wurtzite beryllium oxide, cerium on the beryllium site (Ce$_\text{Be}$) by DD-RSH-CAM -> shortest Ce–O bond length, q = +2 2.03 angstrom, displacement of Ce from the lattice site in charge state +2 0.01 angstrom, shortest Ce–O bond length, q = +1 2.12 angstrom, displacement of Ce from the lattice site in charge state +1 0.04 angstrom, shortest Ce–O bond length, q = 0 2.16 angstrom, displacement of Ce from the lattice site in charge state 0 0.05 angstrom
MgCl2(10-14), ligand transfer Cl* + SiI(CH3)3 → I* + SiCl(CH3)3, which hands I to a top Mg atom (originally bonded to 5 Cl), 1.56 nm² cell by rev-vdW-DF2//r²SCAN+rVV10 (remark: not checked against measurements) -> initial-state adsorption energy E$_{ads}$ (negative values indicate binding) -0.57 eV, overall reaction energy, separated reactants to separated products 0.02 eV, final-state energy before desorption, relative to the separated reactants 0.04 eV
hafnium at the coincidence-lattice interface of molybdenum (110) with the aluminum-terminated (0001) face of α-phase Al$_{2}$O$_{3}$, most stable interstitial site, one solute atom per 0.77 nm², matched at 11:4 surface cells, rotated by 7.1°, Al2O3 strained by 2.4% and -3.9% by DFT-r2SCAN (remark: not checked against measurements; an idealized interface, with no sites tried inside the Al2O3; the cell's two interfaces act on each other across the thin layer) -> solute binding energy relative to a substitutional site in bulk Mo, negative if bound -0.86 eV
gaseous dmp, name: 3-dimethylaminopropyl radical by G0W0@ωB97X-D3(BJ)//ωB97X-D3(BJ) (remark: not checked against measurements) -> binding energy of occupied level 19 counted down from the HOMO, degenerate levels counted once 28.5 eV